Simulation summary

zinc-blende InP in F-43m, P on In's site next to P on In's site, charge +2, Cs symmetry, atom: the defect's P with the shorter distance to its nearest P, with 4 P as neighbours by r2SCAN (remark: the defect has a further local mode, which wasn't calculated; further local modes may be missing; may depend on the cell's size and k-points) -> largest principal self-force constant with all other atoms frozen 11.8 eV/Å², on-site force constant along the intermediate principal axis (all other atoms fixed) 10.8 eV/Å², self-force constant along the softest principal axis with the rest of the lattice frozen 10.8 eV/Å²
reactant complex of the gas-phase abstraction Cu(dmap)2 + CH3 → Cu(CH3N(CH3)CHCH(CH3)O)(dmap) + CH4, singlet; dmap: 1-dimethylamino-2-propoxide by r2SCAN-D4//ωB97X-D3(BJ) (remark: not checked against measurements) -> relative enthalpy at 298 K (vs. separated reactants) -55.3 kJ mol⁻¹
AlSb in F-43m, Zn on Al's site at the Al core of the 30° Shockley partial, Burgers vector 1/6⟨112⟩, line along ⟨110⟩, glide plane (111), core structure: glide set, with its core atoms paired along the line, one defect per 17.5 Å of line by HSE06 on r2SCAN geometries (remark: not checked against measurements) -> ground-state charge of the core-segregated defect with E_F at the middle of the band gap -1 e, most stable charge state in the bulk with the Fermi level at mid-gap -1 e
non-crystalline In-Zn oxide of metal composition In:Zn = 1:1, Zn atom (bonded to 4 O; 3.83 Å from the defect) at interstitial H (charge -1; as H on metal; nearest metals In at 1.8 Å, In at 1.9 Å, Zn at 2.9 Å, Zn at 3.0 Å and Zn at 3.2 Å) by r2SCAN (remark: not checked against measurements; a learned potential made the glass; usually not the lowest form at this charge; without the cell's charged background, about 0.2 eV higher per unit of positive charge; with the core hole its sign may differ) -> Zn 1s binding energy shift without final-state effects, relative to the Zn average in the defect-free film 0.24 eV, initial-state Zn 1s core-level shift (CLS) from the same atom's binding energy in the pristine structure -0.16 eV
amorphous In-Ga-Zn oxide (In:Ga:Zn = 2:1:2), Zn atom (bonded to 4 O; 3.11 Å from the defect) at interstitial H (charge -1; as a hydroxyl; nearest metals Zn at 2.5 Å, In at 2.7 Å, In at 2.8 Å, In at 3.0 Å and Zn at 3.1 Å) by r2SCAN (remark: such values missed their lab check; a learned potential made the glass; metals trap two of the electrons, and in HSE06 such forms are almost never as stable as charge +1; includes a lasting rearrangement of the glass) -> nuclear quadrupole coupling constant C_Q of ⁶⁷Zn -25.8 MHz, EFG tensor asymmetry 0.41
α-Al₂O₃ in R-3c, chlorine at the oxygen position next to gallium at the aluminum position (Cl_O–Ga_Al), ground-state configuration in each charge state by DD-r2SCAN (remark: not checked against measurements) -> lowest eigenvalue of the elastic dipole tensor in charge state -1, with the Fermi level at the VBM (positive for lattice expansion) 26.8 eV, intermediate principal value of the force dipole tensor (elastic dipole, positive for dilation of the crystal) in the -1 charge state, E_F at the valence band top 46.7 eV, largest principal value of the elastic dipole tensor in charge state -1 with the Fermi level at the VBM (positive for lattice expansion) 54.4 eV
amorphous In-Ga-Zn-O (In:Ga:Zn = 1:4:1), O atom (bonded to 1 In and 2 Ga; 3.49 Å from the defect) at an O vacancy holding one H (charge +1; as H on metal; the missing O was bonded to 1 In and 2 Ga; nearest metals Ga at 1.8 Å, Ga at 1.9 Å, In at 2.4 Å, Ga at 3.2 Å and Ga at 3.5 Å) by HSE06 on r2SCAN geometries (remark: such values missed their lab check; a learned potential made the glass; the sign means little, as η is near 1) -> ¹⁷O NMR quadrupolar coupling parameter C_Q 4.26 MHz
pristine tungsten (110) substrate, surface W atom (bonded to 10 W, and to 2 Cl of the adsorbate; 0.1 Å above the adsorbate-free surface's top heavy atom) beside the adsorbed product of the step TiCl2* → TiCl* + Cl* (earlier: TiCl4 dissociates at its bond to Cl, then the fragment gives Cl to the face), adsorbate coverage of 0.88 per nm² by PBEsol ΔSCF on r2SCAN+rVV10 geometries (remark: its lab check passed, but had no case like this; the product may have lower forms) -> W 4f7/2 core-level binding energy (CLBE, Fermi-level reference, aligned to one measured peak) 31.38 eV, ΔE_B(W 4f7/2) relative to the substrate line -0.01 eV
PtAl₂ in Fm-3m, freestanding (110) thin film (t = 0.42 nm), 2-atomic-layer-thick film by r2SCAN (remark: this method missed its lab check on elements' work functions) -> work function Φ 4.53 eV
reaction Rh(CH2CHCHCH2)(Cp)* → Rh(Cp)* + CH2CHCHCH2* on Rh(211) precovered with 7.9 NH per nm², surface cell area 1.78 nm² by harmonic transition-state theory on r2SCAN+rVV10//rev-vdW-DF2 (remark: the same calculation in rev-vdW-DF2 missed its lab check on clean surfaces' barriers; the slab's lower magnetic state isn't used; may be too fast, as any rise to the separated fragments isn't counted) -> lg(k_fwd/s⁻¹) at 200 °C 8.2, lg(k_fwd/s⁻¹) at 300 °C 8.9, lg(k_fwd/s⁻¹) at 400 °C 9.3, common logarithm of the reaction probability per surface collision from the gas phase at 300 °C, layer blocking not included 0.0
Ge(111) with 1 ML on-top Cl (one per top Ge) and 14.4 O/nm² adsorbed, 1.25 nm² surface cell by HSE06//r2SCAN+rVV10 (remark: a rebuilt layer, which a real surface needn't reach; r2SCAN+rVV10 missed its lab check on level shifts) -> valence band edge of the top half of the slab, referenced to the vacuum level -6.60 eV, lowest empty level of the top half of the slab, measured from vacuum -4.79 eV
amorphous In-Ga-Zn oxide (In:Ga:Zn = 1:3:6), O atom (bonded to 1 Ga and 3 Zn at 1.86 to 2.04 Å), defect-free, quenched sample 5 by HSE06 on r2SCAN geometries (remark: such values missed their lab check; a learned potential made the glass) -> ¹⁷O NMR quadrupolar coupling parameter C_Q -1.27 MHz
amorphous Ga-Zn oxide (Ga:Zn = 1:2), O atom (neighbours Zn at 1.88 Å (which has 4 O), Zn at 1.89 Å (3 O), Zn at 1.91 Å (4 O); 3.21 Å from the defect) at an O vacancy (charge 0; the missing O was bonded to 1 Ga and 3 Zn; nearest metals Zn at 1.6 Å, Zn at 1.7 Å, Ga at 1.8 Å, Zn at 2.3 Å and Zn at 3.5 Å) by r2SCAN with a full core hole (remark: such values missed their lab check; a learned potential made the glass) -> O K-edge absorption onset shift relative to the same atom without the defect -0.16 eV, O K-edge absorption centroid shift relative to the same atom without the defect 0.17 eV
Si₀.₅Ge₀.₅(100) p(2×2) buckled-dimer surface with 6.5 HF nm⁻² adsorbed on the initially clean surface, reaction HF(g) → HF(surface, split or whole), 1.23 nm² surface cell by r2SCAN+rVV10 (remark: this method missed its lab check on metals; a rebuilt layer, which a real surface needn't reach; one random arrangement of the alloy) -> mean energy change of the reaction on going from zero to this coverage -2.21 eV, average ΔE of reaction over the coverage range from 4.9 per nm² to the present coverage -1.60 eV
zinc blende GaAs, interstitial tantalum atom (Taᵢ), charge +2, spin 3/2, about Td symmetry, nucleus: Ga with 4 As at 2.37 to 2.54 Å and 1 Ta at 2.68 Å, 2.68 Å from the atom with the most spin, mean of 4 alike by HSE06 (remark: the isotropic part lacks core polarization) -> isotropic hf interaction constant a of ⁶⁹Ga -26.6 MHz, Ga-69 dipolar hyperfine constant A_dip (A∥ = A_iso + 2A_dip) 2.88 MHz
near-interface O vacancy in SiO₂/Ge(001), 0.5 Å into the amorphous SiO2 from interface 1, total charge 0, reaction: Si-Ge + H2O → Si-OH + H-Ge by r2SCAN+rVV10 (remark: one path at one site in one model; may include a change elsewhere in the stack; more than one step, with one saddle converged; not checked against measurements) -> E_TS − E(site⁰) − E(H₂O, gas) 0.43 eV
ordered GeSe₀.₂₅S₀.₇₅ in P-1, interstitial sodium atom (Naᵢ), alloy with ordered site occupancies by r2SCAN+rVV10 -> net atomic charge of Na from Bader analysis, defect charge state +1 0.81 e
Si-Si bond cleavage in SiH₂(SiH₃)-SiH₃ (a cluster model of silicon) by OH⁻ in aqueous solution, 4 additional explicit water molecules, 1 M etchant, associative mechanism by LC-ωPBE-D3(BJ)/SMD//B3LYP-D4 (remark: this method missed its lab check) -> relative free energy of the product complex (PC) at 25 °C, with the sum of the isolated reactants set to zero -60.0 kJ mol⁻¹
fluorinated monoclinic HfO₂(001), 7.6 nm⁻² bridging F, then 5.7 nm⁻² O swapped for 2 F each, recoil ejection of F from the surface, momentum imparted along the outward normal to F lying 2.37 Å below the uppermost atom and held to the surface by 3 F-Hf bonds, 1.06 nm² surface cell at 0 K by r2SCAN+rVV10 on r2SCAN geometries (remark: not checked against measurements) -> E_removal (neutral F to infinite separation, unrelaxed) 7.50 eV
wurtzite AlN in P6₃mc, hafnium at the aluminum position next to yttrium at the aluminum position (Hf_Al–Y_Al), charge -1, spin 1, about Cs symmetry, nucleus: Al with 4 N at 1.82 to 1.90 Å, 5.47 Å from the atom with the most spin, mean of 2 alike by PBEsol on HSE06 geometries (remark: the isotropic part lacks core polarization) -> a_iso(²⁷Al) 16.1 MHz, b(²⁷Al) = (A_∥ − A_iso)/2 0.64 MHz
(101) surface of α-cristobalite SiO₂ with a single-silanol density of 4.9 nm⁻², O atom (in CH5O3Si; bonded to 2 O) of the adsorbed product of the step O-SiH2Me* + O3 → O-SiHMe(OOOH)* (earlier: SiH3Me binds at O-H and loses H as H2), adsorbate coverage of 0.61 per nm² by PBEsol ΔSCF on r2SCAN+rVV10 geometries (remark: not checked against measurements; the product may have lower forms; less sure, as electrons probably drifted into a level that the hole pulls down) -> O 1s chemical shift relative to O with 2 O neighbors in gas-phase O₃ -6.43 eV
bare wurtzite ZnO(10-10), reaction SiCl4 → SiCl3* + Cl* (dissociative adsorption), 1.34 nm² supercell by r2SCAN+rVV10 (remark: charges from the smooth valence density) -> net Bader charge on the gas-derived atoms with the products adsorbed 0.21 e
non-crystalline Ga-Zn oxide of metal composition Ga:Zn = 1:5, O atom (bonded to 4 Zn at 1.94 to 2.06 Å) (the higher in coupling of 2 such), non-defective cell, melt-quench realization 4 by HSE06 on r2SCAN geometries (remark: such values missed their lab check; a learned potential made the glass) -> ¹⁷O NMR quadrupolar coupling parameter C_Q 3.20 MHz
hexagonal La₂O₃, gold at the lanthanum position (Au_La) by G0W0@r2SCAN + r2SCAN relaxation energies (remark: spin-orbit coupling matters here, and is left out; less sure for a partly filled d or f shell; r2SCAN misplaces the host's 4f levels; the host's gap may be too narrow; not converged with the cell's size; not checked against measurements) -> (2-/0) CTL above the VBM 2.16 eV, (4-/2-) CTL above the VBM 3.96 eV
Os2Al3 in I4/mmm, free-standing 0.47 nm diameter [100] nanowire, 4 atoms per repeat, as Al2Os2, 300 K, current along the wire by RPBE on rescaled r2SCAN geometries (remark: not checked against measurements; the relaxation wasn't fully converged) -> ballistic conductance G with a rigid -0.2 eV shift of the Fermi level 2.98 G₀, ballistic conductance G with a rigid -0.1 eV shift of the Fermi level 2.94 G₀, ballistic conductance G with a rigid +0.1 eV shift of the Fermi level 3.40 G₀, ballistic conductance G with a rigid +0.2 eV shift of the Fermi level 3.75 G₀
OsSi in Pm-3m, freestanding (100) thin film (t = 0.73 nm), 5 atomic planes, top and bottom surfaces terminated by silicon by r2SCAN (remark: this method missed its lab check on elements' work functions; magnetic here, unlike the bulk, perhaps spuriously) -> work function Φ 5.11 eV
CH3 on Se's site in free-standing monolayer 2H-MoSe2 by r2SCAN+rVV10 (remark: the same atoms are lower as another defect; such values missed their lab check) -> (0/1+) CTL above the VBM 0.83 eV, (0/1+) CTL below the CBM 0.74 eV, ε(+1/0) − E_vac -4.75 eV, (1-/0) CTL above the VBM 1.64 eV, (1-/0) CTL below the CBM -0.07 eV, ε(0/-1) − E_vac -3.94 eV
phosphosilicate glass (PSG) with P:Si = 1:8 (Si₃₂P₄O₇₄ model), reaction P-O + HBr → P-Br + H-O of one molecule with one P-O bond, post-reaction structure for one representative 1.55 Å bond, target P linked to 4 O, leaving-group O linked to 1 P and 1 Si at 152° to that bond by r2SCAN+rVV10 (remark: the glass is a bond-switching model) -> atoms-in-molecules (AIM) charge on the P undergoing attack 3.36 e, net Bader charge on the departing O -1.51 e, atoms-in-molecules (AIM) net charge of the molecule's bromine -0.36 e, AIM charge on the hydrogen atom being transferred 0.68 e
R3m InGaZnO₄ with Ge substituted for 4% of the Zn atoms (4.9×10²⁰ cm⁻³), charge-neutral periodic doped supercell, Ga and Zn in different crystal layers, at the pristine r2SCAN lattice parameters by r2SCAN (remark: not checked against measurements) -> average linear lattice strain if the cell were allowed to relax 0.143 %, Δc/c upon cell relaxation 0.231 %, in-plane lattice strain (⊥ c) on relaxing the cell 0.099 %, ratio of linear lattice strain to dopant concentration, ε/N 2.92 Å3, theoretical lattice-strain contribution to the doping-induced band gap change -0.019 eV
SiO₂ layer on the (1-100) surface of GaN, Ga atom (bonded to 3 N at 1.87 to 1.89 Å; 0.0 Å from the defect's centre; 1.0 Å into the GaN from the interface) at a Ga dangling bond (backed by three N) (charge +1; 1.0 Å into the GaN from the interface) in a stack by HSE06 ΔSCF (remark: atoms' shifts narrowly missed their lab check; one small model of the interface) -> E_B(Ga 2p) − ⟨E_B⟩(Ga 2p inside defect-free GaN) 1.79 eV
amorphous In-Ga-Zn-O (In:Ga:Zn = 3:2:1), O atom (bonded to 2 In and 2 Zn; 2.52 Å from the defect) at an O vacancy holding one H (charge -1; as H on metal; the missing O was bonded to 1 In, 1 Ga and 2 Zn; nearest metals Ga at 1.8 Å, Zn at 2.1 Å, In at 2.4 Å, Zn at 2.7 Å and Ga at 3.2 Å) by r2SCAN (remark: not checked against measurements; a learned potential made the glass; it may ionize in a larger cell; metals trap two of the electrons, and in HSE06 such forms are almost never as stable as charge +1; without the cell's charged background, about 0.2 eV higher per unit of positive charge; with the core hole its sign may differ) -> O 1s binding energy shift without final-state effects, relative to the O average in the defect-free film 0.24 eV, initial-state O 1s core-level shift (CLS) from the same atom's binding energy in the pristine structure 0.36 eV
hexagonal ZnO (P63mc) with P substituting for 2.78% of the Zn atoms (1.2×10²¹ cm⁻³), periodic array of neutral dopants, at the undoped r2SCAN lattice, second-lowest competing form, site symmetry 3m by r2SCAN (remark: not checked against measurements) -> energy relative to the preferred form with site symmetry m 1.07 eV, average P nearest-neighbor distance 1.807 Å, minimum nearest-neighbor bond length d_min of P 1.655 Å, maximum nearest-neighbor (NN) distance d_max of P 1.858 Å, displacement of the P atom from its ideal lattice site 0.30 Å